Computed values

At the MACE-MPA-0 (machine-learned potential) level, Pt2Au3 (#166) (under biaxial strain of -2% in the (0001) plane) (remark: without LO-TO splitting) shows a maximum zone-center phonon frequency (no LO-TO splitting) of 139 1/cm.
At the PET-MAD-S 1.6+D3(BJ) (machine-learned potential) level, ordered BeTe0.75Se0.25 (#38) (under biaxial strain of +3% in the (010) plane) (remark: without LO-TO splitting) shows a maximum zone-center phonon frequency (no LO-TO splitting) of 503 1/cm.
According to CHGNet 0.3.0 (machine-learned potential), TiTa2Nb3 (P4/mmm) (+1.5% uniaxial strain along [110]) (remark: without LO-TO splitting) has a maximum zone-center phonon frequency (no LO-TO splitting) of 142 1/cm.
At the DFT-r2SCAN level, Au3Cu (#139) (under biaxial strain of +2.4% in the (100) plane) (remark: without LO-TO splitting) shows a maximum zone-center phonon frequency (no LO-TO splitting) of 151 1/cm.
At the DFT-PBEsol level, Ir2ZnGa (#123) (remark: without LO-TO splitting) shows a maximum zone-center phonon frequency (no LO-TO splitting) of 253 1/cm.
At the DFT-r2SCAN level, Nb8Tl (#69) (fixed Nb8Al cell) (remark: without LO-TO splitting) shows a maximum zone-center phonon frequency (no LO-TO splitting) of 242 1/cm.
At the DFT-PBEsol level, BeOsGe (#107) (remark: without LO-TO splitting) shows a maximum zone-center phonon frequency (no LO-TO splitting) of 484 1/cm.
According to DFT-HSE06, Mo2TiSi3 (#38) (uniaxial strain ε = +1.5% along [010]) (remark: without LO-TO splitting) has a maximum zone-center phonon frequency (no LO-TO splitting) of 409 1/cm.
At the DFT-r2SCAN level, CdHg2SnTe4 (#82) (fixed CdHg2ZnTe4 cell) (remark: without LO-TO splitting) shows a maximum zone-center phonon frequency (no LO-TO splitting) of 170 1/cm.
At the DFT-r2SCAN level, Sr2AsI (#166) (uniaxial strain ε = +1.5% along [1-100]) (remark: without LO-TO splitting) shows a maximum zone-center phonon frequency (no LO-TO splitting) of 153 1/cm.
According to DFT-r2SCAN, MgZnIn4O8 (F-43m) (remark: without LO-TO splitting) has a maximum zone-center phonon frequency (no LO-TO splitting) of 596 1/cm.
According to DFT-r2SCAN, In3PAs2 (#119) (remark: without LO-TO splitting) has a maximum zone-center phonon frequency (no LO-TO splitting) of 303 1/cm.